First-principles data

Formula  Case  Functional  Remark  NQCC C_Q for Ga-71 [MHz]  η (EFG)
a-InGaZnO4 (cooling rate 3 K/ps)  Ga atom (bonded to 4 O at 1.79 to 1.88 Å), melt-quench model no. 7, without defects  DFT (r2SCAN)  such values missed their lab check; a learned potential made the glass  -17.7  0.86